DFT results

## orthorhombic NbVSn2O8 [Immm, No. 71]
GGA-PBEsol results
remark: doubtful: the cell and its end members may not have kept one structure
mixing enthalpy with respect to Immm VSn3O8 and Immm Nb3VO8: -11.62 meV/atom